Simulation summary

amorphous SiO2 with 4.1 OH groups/nm², C atom (in a molecule with no bond to the surface; bonded to 2 H and 2 C) of intact adsorbed (2,4-dimethylpentadienyl)(ethylcyclopentadienyl)ruthenium, adsorbed at a surface density of 0.69 × 10¹⁴ per cm²
functional: r²SCAN ΔSCF on r²SCAN+rVV10 geometries
remark: not checked against measurements; one small patch, and a learned potential made the glass; the surface is metastable, as it has a lower form
core-level C 1s binding-energy shift (relative to C bonded to 2 H and 2 C in gaseous Ru(EtCp)(dmpd)): -0.34 eV
initial-state part of the C 1s shift (relative to C bonded to 2 H and 2 C in gaseous Ru(EtCp)(dmpd)): 0.29 eV
final-state (screening) part of the C 1s shift (relative to C bonded to 2 H and 2 C in gaseous Ru(EtCp)(dmpd)): -0.63 eV

hydroxyl-covered hexagonal La2O3(0001) bearing 10.0 OH groups per square nanometer, C atom (in C2H5S; bonded to 3 H and C) of the adsorbed product of the step OH* + EtSH → SEt* + H2O, adsorbed at a surface density of 0.83 × 10¹⁴ per cm²
functional: r²SCAN ΔSCF on r²SCAN+rVV10 geometries
remark: not checked against measurements; one of several forms of this termination; the surface is metastable, as it has a lower form; the product may have lower forms; a little less sure, as it converged slowly
C 1s binding energy shift relative to C bonded to 3 H and C in gas-phase ethanethiol: -1.65 eV
final-state (screening) part of the C 1s shift (relative to C bonded to 3 H and C in gaseous EtSH): -1.16 eV

hydroxylated monoclinic HfO2(-111), with 2.3 terminal OH and 2.3 bridging OH per nm², C atom (bonded to 3 H and N; one of 8 alike) of intact adsorbed Zr(NMe2)4, coverage 0.76 per nm²
functional: HSE06 ΔSCF on r²SCAN+rVV10 geometries
remark: not checked against measurements; at best metastable, as a reacted form is lower
C 1s binding energy shift with respect to C bound to 3 H and one N in gas-phase TDMAZr: -0.72 eV

clean Ru(0001), C atom (bonded to 3 H and N; one of 8 alike) of intact adsorbed Zr(NMe2)4, adsorbed at a surface density of 0.99 × 10¹⁴ per cm²
functional: r²SCAN ΔSCF on r²SCAN+rVV10 geometries
remark: not checked against measurements
C 1s core-level shift with respect to C bound to 3 H and N in gaseous TDMAZ after adding the adsorbate-free surface's work function: -0.42 eV
initial-state part of the C 1s shift (relative to C bonded to 3 H and N in gaseous Zr(NMe2)4, after adding the adsorbate-free surface's work function): 1.99 eV
final-state (screening) part of the C 1s shift (relative to C bonded to 3 H and N in gaseous Zr(NMe2)4, after adding the adsorbate-free surface's work function): -2.41 eV

hydroxyl-covered monoclinic ZrO2(-111) with a bridging OH density of 4.5 × 10¹⁴ cm⁻², C atom (bonded to 2 C and O) of intact adsorbed acetylacetone (enol), adsorbed at a surface density of 0.75 × 10¹⁴ per cm²
functional: HSE06 ΔSCF on r²SCAN+rVV10 geometries
remark: not checked against measurements; at best metastable, as a reacted form is lower; a bond of the surface opens
C 1s BE relative to C coordinated to O and 2 C in acetylacetone vapor (1.31, 1.38 and 1.49 Å from the adjacent heavy atoms): -1.33 eV

pristine (010) facet of Pnma NiSi (smallest lattice constant b), C atom (bonded to H, 2 C and Ni; one of 8 alike) of intact adsorbed NiCp2, adsorbed at a surface density of 0.89 × 10¹⁴ per cm²
functional: PBEsol ΔSCF on r²SCAN+rVV10 geometries
remark: not checked against measurements; the thin slab distorts; the surface is metastable, as it has a lower form; partly dissociated, with a bond stretched by over 18%; the hole is probably overscreened in this small cell; a charge-transfer final state, so the main line may lie higher
XPS chemical shift of C 1s vs. C bonded to 4 H in CH4(g) (adsorbate-free surface work function added): -1.41 eV

pristine C54 TiSi2(001), C atom (bonded to 3 H and Al, and to Ti of the surface) of intact adsorbed AlMe2Cl, adsorbed at a surface density of 0.64 × 10¹⁴ per cm²
functional: r²SCAN ΔSCF on r²SCAN+rVV10 geometries
remark: not checked against measurements; the thin slab distorts; the surface is metastable, as it has a lower form; at best metastable, as a reacted form is lower
ΔBE(C 1s) vs. C bonded to 3 H and Al in AlMe2Cl(g) (adsorbate-free surface work function added): -2.00 eV
initial-state part of the C 1s shift (relative to C bonded to 3 H and Al in gaseous AlMe2Cl, after adding the adsorbate-free surface's work function): 0.61 eV
final-state (screening) part of the C 1s shift (relative to C bonded to 3 H and Al in gaseous AlMe2Cl, after adding the adsorbate-free surface's work function): -2.61 eV

clean β-Si3N4(0001) slab, C atom (in C3H8Si; bonded to 3 H and Si; one of 2 alike) of reacted SiMe3Cl (split into C3H8Si (on N and Si), H (on N) and Cl (on Si)), adsorbed at a surface density of 0.67 × 10¹⁴ per cm²
functional: HSE06 ΔSCF on r²SCAN+rVV10 geometries
remark: not checked against measurements; the surface is metastable, as it has a lower form; other products may be lower
C 1s CLS (ref.: C bonded to 3 H and 1 Si in gas-phase TMSCl): -0.76 eV

bare W(110), C atom (bonded to 3 H and Si, and to W of the surface) of intact adsorbed SiMe3(NHSiMe3), coverage 0.88 per nm²
functional: RPBE ΔSCF on r²SCAN+rVV10 geometries
remark: not checked against measurements; at best metastable, as a reacted form is lower
core-level C 1s binding-energy shift (relative to C bonded to 3 H and Si in gaseous SiMe3(NHSiMe3), after adding the adsorbate-free surface's work function): -0.96 eV

C (Fd-3m), As on C's site, charge +1, atom: C with 3 C at 1.52 Å and 1 As at 1.77 Å, 1.8 Å from the defect
functional: HSE06 ΔSCF on r²SCAN geometries
remark: such values missed their lab check
C 1s binding energy shift with respect to the pristine bulk: 0.74 eV

hydroxylated β-Ga2O3(010) surface with 5.8 terminal and 5.8 bridging OH groups per nm², C atom (in C9H24HfN3; bonded to 2 H, N and C; one of 3 alike) of the adsorbed product of the step O-H* + Hf(NEtMe)4 → O-Hf(NEtMe)3* + HNEtMe, adsorbed at a surface density of 0.73 × 10¹⁴ per cm²
functional: PBEsol ΔSCF on r²SCAN+rVV10 geometries
remark: not checked against measurements; the product may have lower forms
XPS chemical shift of C 1s vs. C bonded to 2 H, N and C in Hf(NEtMe)4(g): -1.02 eV

hydroxylated α-Al2O3(0001), with 15.3 bridging OH per nm², C atom (in a molecule with no bond to the surface; bonded to H and 2 C) of intact adsorbed acetylacetone (enol), coverage 0.73 per nm²
functional: HSE06 ΔSCF on r²SCAN+rVV10 geometries
remark: not checked against measurements
C 1s BE shift (ref. C bound to H and 2 C in Hacac vapor): -0.78 eV

model 4 of the polar SiO2/4H-SiC interfaces, C atom (bonded to 1 H at 1.11 Å and 3 Si at 1.82 to 1.86 Å; bonded to the added H; 1.4 Å into the 4H-SiC from the interface at the Si face (0001) of 4H-SiC) at a regular C-C bond with added H (charge 0; spin moment 1 μB; 1.0 Å into the 4H-SiC from the interface at the Si face (0001) of 4H-SiC) in a stack
functional: PBEsol ΔSCF on HSE06 geometries
remark: atoms' shifts narrowly missed their lab check; one small model of the interface; the mean of any spin-split line; the passivant doesn't stay bonded at the defect; the named bond stays whole, and another breaks
XPS binding-energy shift of C 1s from the same atom's defect-free value: -0.98 eV

CoSi2(111) without adsorbates, its outer trilayer consisting of one Co plane between two Si planes, C atom (bonded to 2 O and C) of intact adsorbed EtCOOH, adsorbed at a surface density of 0.91 × 10¹⁴ per cm²
functional: PBEsol ΔSCF on r²SCAN+rVV10 geometries
remark: not checked against measurements; at best metastable, as a reacted form is lower
C 1s CLS (reference: C bonded to 2 O and C in gas-phase C2H5CO2H, work function φ of the adsorbate-free surface added): -2.11 eV

Mo(110), with half a layer of O in threefold hollows (2×1), C atom (in C6H8Ru; bonded to 2 H and 2 C; one of 2 alike) of reacted (benzene)(1,3-cyclohexadiene)ruthenium (split into C6H8Ru (on Mo and O) and C6H6 (with no bond to the surface)), coverage 0.89 per nm²
functional: r²SCAN ΔSCF on r²SCAN+rVV10 geometries
remark: not checked against measurements; other products may be lower
core-level C 1s binding-energy shift (relative to C bonded to 2 H and 2 C in gaseous Ru(C6H6)(chd), after adding the adsorbate-free surface's work function): 0.14 eV
initial-state part of the C 1s shift (relative to C bonded to 2 H and 2 C in gaseous Ru(C6H6)(chd), after adding the adsorbate-free surface's work function): 1.84 eV
final-state (screening) part of the C 1s shift (relative to C bonded to 2 H and 2 C in gaseous Ru(C6H6)(chd), after adding the adsorbate-free surface's work function): -1.70 eV

bare Si0.5Ge0.5(100), with buckled dimers (p(2×2)), C atom (in C4H12NSi; bonded to 3 H and Si; one of 2 alike) of reacted SiMe2(NMe2)2 (split into C4H12NSi (on Ge and Si) and C2H6N (on Si)), coverage 0.82 per nm²
functional: PBEsol ΔSCF on r²SCAN+rVV10 geometries
remark: not checked against measurements; one random arrangement of the alloy; other products may be lower
C 1s CLS (ref.: C bonded to 3 H and 1 Si in BDMADMS gas): 0.05 eV

bare non-crystalline InGaZnO4, C atom (bonded to 2 H, C and Zn, and to Zn of the surface) of intact adsorbed ZnEt2, adsorbed at a surface density of 0.86 × 10¹⁴ per cm²
functional: r²SCAN ΔSCF on r²SCAN+rVV10 geometries
remark: not checked against measurements; one small patch, and a learned potential made the glass; at best metastable, as a reacted form is lower
core-level C 1s binding-energy shift (relative to C bonded to 2 H, C and Zn in gaseous ZnEt2): 0.83 eV
initial-state part of the C 1s shift (relative to C bonded to 2 H, C and Zn in gaseous ZnEt2): 2.28 eV
final-state (screening) part of the C 1s shift (relative to C bonded to 2 H, C and Zn in gaseous ZnEt2): -1.45 eV

(2×2)-O_fcc/Ir(111) at θ_O = 0.25, C atom (bonded to 3 C and Pt) of intact adsorbed Pt(MeCp)Me3, adsorbed at a surface density of 0.98 × 10¹⁴ per cm²
functional: PBEsol ΔSCF on r²SCAN+rVV10 geometries
remark: not checked against measurements
core-level C 1s binding-energy shift (relative to C bonded to 3 C and Pt in gaseous Pt(MeCp)Me3, after adding the adsorbate-free surface's work function): -0.11 eV

bare, unpassivated (110) RuAl, C atom (bonded to 3 H and C; one of 2 alike) of intact adsorbed ZnEt2, adsorbed at a surface density of 1.00 × 10¹⁴ per cm²
functional: r²SCAN ΔSCF on r²SCAN+rVV10 geometries
remark: not checked against measurements; at best metastable, as a reacted form is lower
C 1s binding energy shift relative to C bonded to 3 H and C in gas-phase diethylzinc, after adding the work function of the adsorbate-free surface: -1.25 eV
initial-state part of the C 1s shift (relative to C bonded to 3 H and C in gaseous ZnEt2, after adding the adsorbate-free surface's work function): 0.97 eV
final-state (screening) part of the C 1s shift (relative to C bonded to 3 H and C in gaseous ZnEt2, after adding the adsorbate-free surface's work function): -2.22 eV

Si(100)-(2×1), with one Cl on each dimer atom, C atom (in C3H6O; bonded to O and 2 C, and to Si of the surface) of reacted acetone (inserted into a surface Si-Si bond), coverage 0.85 per nm²
functional: r²SCAN ΔSCF on r²SCAN+rVV10 geometries
remark: not checked against measurements; other products may be lower
core-level C 1s binding-energy shift (relative to C bonded to O and 2 C in gaseous acetone): -2.60 eV
initial-state part of the C 1s shift (relative to C bonded to O and 2 C in gaseous acetone): 0.31 eV
final-state (screening) part of the C 1s shift (relative to C bonded to O and 2 C in gaseous acetone): -2.91 eV

clean Rh(111), C atom (bonded to H and 2 C, and to 3 Rh of the surface) of intact adsorbed MgCp2, adsorbed at a surface density of 1.01 × 10¹⁴ per cm²
functional: RPBE ΔSCF on r²SCAN+rVV10 geometries
remark: not checked against measurements; partly dissociated, with a bond stretched by over 18%; at best metastable, as a reacted form is lower
core-level C 1s binding-energy shift (relative to C bonded to H, 2 C and Mg in gaseous MgCp2, after adding the adsorbate-free surface's work function): -0.45 eV

bare AlN(10-10), C atom (in C2H5S; bonded to 2 H, C and S) of reacted EtSH (split into C2H5S (on Al) and H (on N)), coverage 1.08 per nm²
functional: r²SCAN ΔSCF on r²SCAN+rVV10 geometries
remark: not checked against measurements; other products may be lower
core-level C 1s binding-energy shift (relative to C bonded to 2 H, C and S in gaseous EtSH): -1.69 eV
initial-state part of the C 1s shift (relative to C bonded to 2 H, C and S in gaseous EtSH): -0.17 eV
final-state (screening) part of the C 1s shift (relative to C bonded to 2 H, C and S in gaseous EtSH): -1.52 eV

clean Ge(100)-p(2×2) with buckled dimers, C atom (bonded to 2 H, O and C) of intact adsorbed EtOH, adsorbed at a surface density of 0.78 × 10¹⁴ per cm²
functional: HSE06 ΔSCF on r²SCAN+rVV10 geometries
remark: not checked against measurements; less sure, as electrons probably drifted into a level that the hole pulls down
core-level C 1s binding-energy shift (relative to C bonded to 2 H, O and C in gaseous EtOH): -0.56 eV

bare, unpassivated (100) MgO, C atom (bonded to 3 H and Ga; one of 3 alike) of intact adsorbed GaMe3, adsorbed at a surface density of 0.71 × 10¹⁴ per cm²
functional: r²SCAN ΔSCF on r²SCAN+rVV10 geometries
remark: not checked against measurements
ΔE_B(C 1s) relative to gas-phase TMGa (C bound to 3 H and Ga): -1.49 eV
initial-state part of the C 1s shift (relative to C bonded to 3 H and Ga in gaseous GaMe3): -0.45 eV
final-state (screening) part of the C 1s shift (relative to C bonded to 3 H and Ga in gaseous GaMe3): -1.04 eV